Within DFT (PBEsol), Ba3SrZr2Nb2O12 (space group I4mm) (+1% uniaxial strain along [001]) is found to have a lattice constant a of 5.806 angstrom, a lattice constant c of 16.63 angstrom, a theoretical density of 6.280 g/cm^3, a mean nearest-neighbour distance of 2.213 angstrom, a shortest bond length from Ba to its first coordination sphere of 2.897 angstrom and a maximum first-shell bond length around barium of 2.985 angstrom.

MoSeTe (space group P63mc) was studied in rev-vdW-DF2, where its lattice constant a equals 3.418 angstrom, its lattice constant c equals 13.49 angstrom, its theoretical density equals 7.359 g/cm^3 and its mean nearest-neighbour distance equals 2.610 angstrom.